DFT results

1. NH2 adsorption complex on clean W(110), molecular adsorption, coverage 0.88 nm⁻²: vdW-DF2 (remark: at best metastable, as a reacted form is lower in r2SCAN+rVV10) closest bonding distance of adsorbate N to surface W 2.23 Å